DFT results

MgVF6 (magnesium vanadium fluoride) in P-1, No. 2, (101) facet, top layer F, then 2 F by r²SCAN+U → sphere-integrated magnetic moment of the topmost vanadium atoms 0.75 Bohr magnetons